Simulation summary

When the surface step SiI<sub>3</sub>OC(CH<sub>3</sub>)(CHC(CH<sub>3</sub>)(O))* → I* + SiI<sub>2</sub>OC(CH<sub>3</sub>)(CHC(CH<sub>3</sub>)(O))* on Ni/Si-terminated NiSi (010) (cell setting b < a < c) is calculated with harmonic transition-state theory on rev-vdW-DF2 (remark: this method missed its lab check on barriers; a lower, chelated state may have been missed; the barrier may be too low, as DFT didn't follow the whole path; it probably has a faster way to split), the log10 of the forward rate constant in s⁻¹ at 200 °C is 10.1, the log10 of the forward rate constant in s⁻¹ at 300 °C is 10.6 and the log10 of the forward rate constant in s⁻¹ at 400 °C is 11.0.
When the elementary step CHOH* + * → CH* + OH* on Al-terminated NiAl(100) is calculated with harmonic transition-state theory on optB88-vdW//rev-vdW-DF2 (remark: the same calculation in rev-vdW-DF2 missed its lab check on barriers), the log10 of the forward rate constant in s⁻¹ at 200 °C is 12.9, the log10 of the forward rate constant in s⁻¹ at 300 °C is 12.9, the log10 of the forward rate constant in s⁻¹ at 400 °C is 13.0 and the log10 of the reverse rate coefficient in s⁻¹ per surface site at 300 °C, for unit coverages of the reacting species is -6.5.
We ran harmonic transition-state theory on rev-vdW-DF2 on the reaction Ru(cymene)(tmm)* → Ru(cyclo[C(CH(CH3)2)CHCHC(CH2)CHCH])(tmm)* + H* on Ru(0001) precovered with 1.9 tmm per nm² (1.59 nm² cell, cymene: p-cymene, tmm: trimethylenemethane) (remark: this method missed its lab check on clean surfaces' barriers; the barrier may be too high, as the path starts above the reactants' lowest state; may be too fast, as any rise to the separated fragments isn't counted) and found that its log10 of the forward rate constant in s⁻¹ at 200 °C is 6.4, its log10 of the forward rate constant in s⁻¹ at 300 °C is 7.3 and its log10 of the forward rate constant in s⁻¹ at 400 °C is 8.0.
When the reaction Hf(CH3O)(MeCp)2(CH3)* → Hf(CH3O)(MeCp)2(CH2)* + H* on Si-terminated HfSi(210) (axes b < c < a) is calculated with harmonic transition-state theory on rev-vdW-DF2 (remark: this method missed its lab check on barriers), the log10 of the forward rate constant in s⁻¹ at 200 °C is 0.8, the log10 of the forward rate constant in s⁻¹ at 300 °C is 3.0, the log10 of the forward rate constant in s⁻¹ at 400 °C is 4.5, the log10 of the reverse rate coefficient in s⁻¹ per surface site at 300 °C, for unit coverages of the reacting species is -1.6 and the log10 of the probability of reaction per surface impingement from the gas at 300 °C is -2.4.